Calculated properties

crystal & symmetry & case & theory & result \\
\hline
hexagonal W$_2$GaC & P6$_3$/mmc, No. 194 & - & DFT (r2SCAN) & density of states within about 0.2 eV of the Fermi level 0.500 states/eV per atom \\
tetragonal CrPd$_6$In & P4/mmm, No. 123 & +1.5% [100] uniaxial strain & DFT (PBEsol) & density of states within about 0.4 eV of the Fermi level 0.913 states/eV per atom; largest spin moment on one atom 2.773 μB; energy relative to the unstrained cell 0.954 meV/atom; uniaxial stress, positive in tension 1.456 GPa \\